Computed values

We ran HSE on tetragonal Hf₃TaPd₂ (P4mm, No. 99) (remark: doubtful: it includes the strain energy of another functional's geometry) and found that its formation energy per atom is -0.49 eV atom⁻¹.